crystal	case	method	remark	onset of the O K-edge absorption (where the cross-section reaches 0.25 Mb) [eV]	centroid of the O K-edge absorption (over 528 to 548 eV) [eV]	peak energy of the O K-edge absorption (1st of 3 peaks) [eV]	peak energy of the O K-edge absorption (2nd of 3 peaks) [eV]	peak energy of the O K-edge absorption (3rd of 3 peaks) [eV]
amorphous InGaZnO4 of low density (5.24 g/cm³)	O atom (neighbours In at 2.06 Å (which has 5 O), In at 2.06 Å (6 O), In at 2.14 Å (5 O), In at 2.64 Å (6 O)), defect-free, quenched sample 3, 1 eV broadening, energy scale calibrated to ZnO's measured peak	r2SCAN with a full core hole	such values missed their lab check; a learned potential made the glass	531.53	538.36	532.9	539.2	544.5